{"compound": "lapieite (CuNiSbS₃)", "system": "missing sulfur atom (V_S), at (0.21, 0.13, 0.91) on Wyckoff site 4a, growth optimized to form this defect", "method": "r2SCAN with HSE06 band edges", "remark": "further charges may be stable", "ΔHf (EF = E_VBM + Eg/2) [eV]": 1.38}
{"compound": "CoCrO4", "space_group": "Cmcm", "system": "(110) surface, ending in O over Cr and 2 O, from the bulk band edges", "method": "HSE06", "electron affinity χ [eV]": 6.57}
{"compound": "monoclinic Cu₂Al₂Te₃S", "space_group": "C2", "system": "fluorine substitutional on sulfur (F_S)", "method": "r2SCAN+rVV10 with HSE06 band edges", "transition level ε(+/−) measured from the VBM [eV]": 1.26, "transition level ε(+/−) measured down from the CBM [eV]": 0.80}
{"compound": "Hg2CdZnS4", "space_group": "I-42m", "system": "Li on Cd's site", "method": "r2SCAN with HSE06 band edges", "transition level ε(+/−) measured from the VBM [eV]": 0.26, "transition level ε(+/−) measured down from the CBM [eV]": 1.11}
{"compound": "tetragonal EuRh₂P₂", "space_group": "I4/mmm", "system": "(001)-oriented surface, terminated by half a plane of Eu over P", "method": "r2SCAN", "work function φ [eV]": 2.33}
{"compound": "monoclinic Cu₂CdGeSe₃S", "space_group": "Cm", "system": "iron substitutional on copper (Fe_Cu), growth conditions giving the lowest defect formation energy", "method": "r2SCAN with HSE06 band edges", "ΔHf (EF = E_VBM + Eg/2) [eV]": 0.49}
{"compound": "cubic CrRh₃", "space_group": "Pm-3m", "system": "(110)-oriented surface, terminated by CrRh over 2 Rh and, on the other side, terminated by 2 Rh over CrRh", "method": "r2SCAN", "mean surface excess energy per unit area [J m-2]": 2.50, "mean tensile surface stress averaged over in-plane directions [N/m]": 1.8}
{"compound": "Cu2GaAlS4", "space_group": "I-4", "system": "(110) surface, ending in CuAlS2 over CuGaS2, from the bulk band edges", "method": "r2SCAN", "valence band maximum below the vacuum level [eV]": 5.50}
{"compound": "tetragonal AgHg₂AlSe₄", "space_group": "I-42m", "system": "(001)-oriented surface, terminated by half a plane of Hg over 2 Se", "method": "r2SCAN+rVV10", "γ_surf [J m-2]": 0.25}
{"compound": "monoclinic Ni₃Pd₇", "space_group": "C2/m", "system": "(11-2)-oriented surface, terminated by Ni₃Pd₇ over Ni₃Pd₇", "method": "r2SCAN", "Pd magnetic moment (topmost sites, within atomic spheres) [Bohr magnetons]": 0.28, "Ni magnetic moment (topmost sites, within atomic spheres) [Bohr magnetons]": 1.23}
{"compound": "monoclinic YSeF", "space_group": "P2₁/m", "system": "interstitial yttrium (Yᵢ)", "method": "HSE06", "transition level ε(3+/2+) measured from the VBM [eV]": 1.48, "transition level ε(3+/2+) measured down from the CBM [eV]": 1.57, "transition level ε(2+/+) measured from the VBM [eV]": 2.22, "transition level ε(2+/+) measured down from the CBM [eV]": 0.84, "transition level ε(+/0) measured from the VBM [eV]": 2.70, "donor ionization energy (+/0) [eV]": 0.35}
{"compound": "SnSb2Te4", "space_group": "R-3m", "system": "(0001) surface, ending in Te over Sb, from the bulk band edges", "method": "HSE06", "electron affinity χ [eV]": 4.22}